First-principles data

Task: estimate the Stillinger-Weber (force field) result for CdZn3S2Te2 [P3m1].
Answer: frequency of the lowest Γ-point optical mode (negative values denote imaginary frequencies) 49.28 cm-1

Task: estimate the r²SCAN result for the (100) facet of PuOBr [P4/nmm] (8.1 Å thin film).
Answer: maximum local spin moment 5.037 Bohr magnetons

Q: What does r²SCAN give for a neutral In monovacancy (V_In) (site 8 of 8) in In8N7As [Pm] (32-atom simulation cell)?
A: The density of states within about 0.4 eV of the Fermi energy is 0.093 states/eV per atom.

Q: What does GGA-PBEsol give for Mo4Co3 [P6/mmm]?
A: The heat of formation is 0.0 eV atom⁻¹.

Q: What does GGA-PBEsol give for Ag2AlF5 [Immm]?
A: The heat of formation is -2.2 eV atom⁻¹.

Q: What does r²SCAN give for a Cd dopant on an In site (Cd_In) (site 2 of 2) in SrLa5In4 [P4/mmm] (1 of 16 replaced)?
A: The substitutional energy is 0.5 eV.

Q: What does SevenNet-l3i5 (machine-learned potential) give for FePdAl2 [P4/mmm]?
A: The frequency of the lowest Γ-point optical mode (negative values denote imaginary frequencies) is 123.1 cm-1.

Q: What does GGA-PBEsol give for a neutral Ge monovacancy (V_Ge) in HfFe4Ge2 [P42/mnm] (28-atom simulation cell)?
A: The density of states within about 0.4 eV of the Fermi energy is 0.992 states/eV per atom, the spin polarization near the Fermi level is -0.06 %, the net spin magnetization integrated over the cell is 19.09 Bohr magnetons and the maximum local spin moment is 1.603 Bohr magnetons.

Task: estimate the LC-ωPBE result for a Sb dopant on a Se site (Sb_Se) in ordered BeSe0.5Te0.5 [P-4m2] (1 of 16 replaced) (remark: doubtful).
Answer: theoretical maximum gap around the Fermi energy 4.834 eV

Q: What does HSE06 give for a Ge dopant on an Al site (Ge_Al) (site 5 of 5) in In2GaAl5As8 [Pm] (1 of 10 replaced) (remark: doubtful: it includes the strain energy of another functional's geometry)?
A: The substitutional energy is 2.1 eV.

Q: What does r2SCAN+D3(BJ)-ATM+SOC give for a Rh dopant on a Pt site (Rh_Pt) in Pt2Si3 [P63/mmc] (Rh doping level: 6.25%)?
A: The density of states within about 0.4 eV of the Fermi energy is 0.261 states/eV per atom.

Task: estimate the WC result for the (10-11) facet of D019 Fe3Ge [P63/mmc] (9.0 Å thin film) (remark: doubtful: it includes the strain energy of another functional's geometry).
Answer: surface formation energy 2.7 J m-2

Q: What does vdW-DF3-opt2 give for the (100) surface of SrZn2Al5 [Immm] (10.4 Å film) (remark: doubtful: it includes the strain energy of another functional's geometry)?
A: The surface formation energy is 0.9 J m-2.

Q: What does HSE06 give for MgPt6Pd [Fm-3m]?
A: The density of states within about 0.4 eV of the Fermi energy is 0.745 states/eV per atom.

Task: estimate the r²SCAN result for an Er dopant on a Hf site (Er_Hf) in HfB2 [P-3m1] (1 of 18 replaced) (remark: doubtful: the cell isn't fully relaxed).
Answer: density of states within about 0.4 eV of the Fermi energy 0.070 states/eV per atom, spin polarization near the Fermi level -3.65 %, net spin magnetization integrated over the cell 2.993 Bohr magnetons and maximum local spin moment 2.986 Bohr magnetons

Q: What does r²SCAN give for the (100) facet of BaAgBi [P4/nmm] (7.5 Å thin film)?
A: The ionization potential is 3.5 eV.

Q: What does r²SCAN give for the (110) facet of ordered CoGa0.8Al0.2 [P4/mmm] (6.0 Å thin film)?
A: The vacuum work function is 4.9 eV.

Q: What does r²SCAN give for the (100) facet of YCo2Ge2 [P4/nmm] (8.0 Å thin film)?
A: The vacuum work function is 4.1 eV.

Q: What does r²SCAN give for the (110) facet of ZrW2MoN2 [P4mm] (4.3 Å thin film)?
A: The surface formation energy is 1.8 J m-2.

Task: estimate the r²SCAN result for a Cr dopant on an Au site (Cr_Au) in delta-AuSn [P63/mmc] (1 of 16 replaced).
Answer: lattice parameter a 4.349 Å, lattice parameter c 5.582 Å, doped-site bond distance d_avg, averaged over the 8 nearest neighbours 2.833 Å and ΔV/V (per-atom volumes) -0.604 %

Task: estimate the rev-vdW-DF2 result for Ge substituting for Bi in La6Bi2AsTe3 [P-1] (1 in 6).
Answer: density of states within about 0.4 eV of the Fermi energy 0.385 states/eV per atom

Q: What does GGA-PBEsol give for a (10-10) film of Fe6Co5Ni (about 10 Å thick ({211} on the underlying cubic axes), with Mo for the outermost Fe)?
A: The maximum local spin moment is 2.808 Bohr magnetons.

Task: estimate the LDA result for V2TiMoS8 [Pmm2].
Answer: density of states within about 0.4 eV of the Fermi energy 0.584 states/eV per atom, spin polarization near the Fermi level 5.85 % and maximum local spin moment 0.479 Bohr magnetons

Task: estimate the r²SCAN result for a (11-20)-oriented film of NiF3 (ca. 10 Å thick) (remark: doubtful: so small a gap may close between the k-points).
Answer: theoretical electronic band gap 0.1 eV